| compound | space group | case | method | remark | result |
|---|---|---|---|---|---|
| γ-InSe | R3m | Ge-on-Se substitution, on the 3a site with 3 In neighbours at a mean 2.65 Å | DD-RSH-CAM | a further charge may be stable | maximum stable charge state 0.00 e |
| antipolar o-Hf₀.₅Zr₀.₅O₂ (Pbca) with 18.8% Al cation substitution compensated by 4.69% vacancies on the O sublattice | - | stress-free, one quasi-random Hf13Zr13Al6O61 cell | r²SCAN+rVV10 | not checked against measurements | calculated band gap (counting any defect levels) 4.03 eV |
| monoclinic InGaZnO₄ | P2/m | pair made of the Ga vacancy and the H interstitial, Ga and Zn ordered in rows, charge -1, spin 1/2, about C1 symmetry, nucleus: O with 1 Ga at 1.89 Å and 1 Zn at 2.00 Å, with the most spin | DFT-HSE06 | this charge is never the stable one | oxygen-17 hyperfine interaction tensor eigenvalue closest to zero 74.5 MHz; ¹⁷O principal hyperfine coupling constant (middle by magnitude) 75.6 MHz; largest-magnitude principal value of the ¹⁷O hyperfine tensor -287 MHz; core spin-polarisation contribution to A_iso(¹⁷O) 104 MHz |
| diamond (C) | - | Mg interstitial, neutral | DFT-r2SCAN | - | distance between Mg and its nearest C neighbour 1.72 Å; Mg–C stretching force constant for the nearest C atom 32.0 eV/Å²; Mg–C distance to the 2nd nearest C atom 1.75 Å; bond-stretching force constant between magnesium and its 2nd closest carbon atom 29.8 eV/Å²; separation between magnesium and its 3rd closest neighbouring carbon atom 1.81 Å; Mg–C stretching force constant for the 3rd nearest C atom 24.0 eV/Å² |
| Si(100)-(2×1), with one Cl on each dimer atom | - | reaction Cl* + GeH4 → H* + GeH3Cl, 1.18 nm² cell, gas at 10 Pa | transition-state theory on r²SCAN+rVV10 | this method missed its lab check on sticking probabilities | activation energy of the reaction from the adsorbed state, from the local Arrhenius slope at 250 °C 1.64 eV; lg(A/s⁻¹) for the forward reaction of the adsorbed reactant, T = 250 °C 10.9; lg(k/s⁻¹) for the reaction starting from the adsorbed state, 250 °C -4.8; log kb (base 10, backward reaction, s⁻¹) at 250 °C 1.1; log10 of the reaction probability per impingement at T = 250 °C -17.8 |
| rutile TiO₂ | - | pair made of the H interstitial and the H interstitial, charge +2, C1 symmetry, atom: the other of the defect's two H, with 1 O and 1 Ti as neighbours | DFT-r2SCAN | the perfect host has unstable modes in r2SCAN | ∠O–H–Ti 64 °; H···O distance to the nearest acceptor that the O–H bond points toward 2.07 Å; O···O distance to the nearest acceptor that the O–H bond points toward 3.04 Å; donor–hydrogen–acceptor angle for O–H and the nearest acceptor it faces (O) 170 ° |
| gaseous TiO(OH)2 | - | name: dihydroxooxotitanium | ωB97X-D3(BJ) | - | minimum Ti–O distance between central atom and ligand 1.601 Å; longest centre–ligand distance r_max(Ti–O) 1.832 Å; smallest angle between two Ti–O bonds at the same Ti atom 118 °; ∠(O–Ti–O)_max 123 ° |
| methylated amorphous SiO₂ as a model for SiOCH, with 2.8 Si–CH₃ nm⁻² and 1.4 OH nm⁻² | - | reaction O-[C3H9Si]* + SiH2(NEt2)2 → O-SiH2(NEt2)* + [C3H9Si]NEt2 (SiH2(NEt2)2 = bis(diethylamino)silane) at a full inhibitor layer of (dimethylamino)trimethylsilane (bound by SiMe3(NMe2) + H* → SiC3H9* + C2H7N; 0.7 per nm²), 1.45 nm² cell, gas at 10 Pa | transition-state theory on HSE06-D3(BJ)//r²SCAN+rVV10 | not checked against measurements; an unconfirmed saddle; one patch of a glass that a learned potential made; the slab may have a lower form; with estimated vibrations | lg(k/s⁻¹) for the reaction starting from the adsorbed state, 250 °C -8.0 |
| gas-phase dissociative ionization e⁻ + TaCl4(OiPr) → TaCl4⁺ + OiPr + 2 e⁻ | - | - | PBE0-D3(BJ)//ωB97X-D3(BJ) | not checked against measurements | thermochemical threshold Eth(0 K) 11.23 eV |
| zinc-blende SiGe | F-43m | Cu on Si's site, an ordered alloy, charge 0, spin 1/2, about Cs symmetry, nucleus: Si with 4 Ge at 2.40 to 2.41 Å, 5.99 Å from the atom with the most spin | DD-PBE0 on HSE06 geometries | not the lowest state that a search found; not HSE06's ground state; probably depends on the cell's size; a mean over unlike nuclei or directions; sensitive to the k-mesh | ∫(ρ↑ − ρ↓) dV over the atom's Voronoi cell 0.041 electrons |
| cubic Ru | Fm3̄m | rhenium replacing ruthenium at the intrinsic stacking fault on the (111) plane, relative to its site in the bulk | RPBE on rescaled r²SCAN geometries (VASP) | not checked against measurements | segregation energy in a hexagonally stacked layer 1.1 Å from the fault centre -0.046 eV; segregation energy in a cubic-stacked layer 3.2 Å from the fault centre 0.006 eV |
| isolated Mo adatom on Mo(110) with 0.25 ML of Si substituted into the surface layer | - | - | DFT-PBEsol | not checked against measurements; the added element's arrangement is assumed | lowest hopping diffusion barrier 0.880 eV; exchange diffusion barrier with a surface atom 0.818 eV |
| interstitial boron just below the Al/Sc-terminated (111) surface of Al₃Sc | - | 1.1 B atoms/nm², most stable site up to 2.15 Å deep | rev-vdW-DF2 | a host atom moved far off its site | ν_min(B) (lowest of 3 modes, fixed host) 270 cm^-1; B local vibrational mode (LVM) frequency, middle of three, host frozen 274 cm^-1; frequency ν of the stiffest of the three localized B modes with the host held fixed 518 cm^-1 |
| amorphous Al2O3 with 7.2 OH per nm² | - | reaction [C4H10O3Si]H* + MoO2Cl2 → [C4H10O3Si]MoO2Cl* + HCl at a full inhibitor layer of butyltrihydroxysilane (bound by Si(nBu)(OH)3 + OH* → SiC4H11O3* + H2O; 3.6 per nm²), 1.11 nm² cell | r²SCAN+rVV10 | not checked against measurements; one patch of a glass that a learned potential made; the slab has a lower form | ΔEr for non-interacting reactants going to non-interacting products -0.24 eV |
| Cu at the coincidence interface of Mo(110) with bcc Ta(110) | - | most stable site, one solute atom per 0.63 nm², matched at 9:8 surface cells, rotated by 19.5°, Ta strained by 1.1% and 1.1% | DFT-r2SCAN | an idealized interface, with no sites tried inside the Ta; an atom of the conductor has entered the other material | nearest Mo neighbour distance from the Cu solute 2.55 Å; nearest Ta neighbour distance from the Cu solute 2.64 Å; net atomic charge of the Cu solute (Bader) -0.87 e; Voronoi atomic volume of segregated Cu 15.2 Å3 |
| pristine Cu(111) | - | reaction iPrOH → C3H7O* + H* (by C-H scission; iPrOH = isopropanol), 0.88 nm² cell, gas at 10 Pa | transition-state theory on optB88-vdW//r²SCAN+rVV10 | r2SCAN+rVV10 missed its lab check on sticking probabilities; a structure isn't fully relaxed; with estimated vibrations | lg(k/s⁻¹) for the reaction starting from the adsorbed state, 250 °C 0.8 |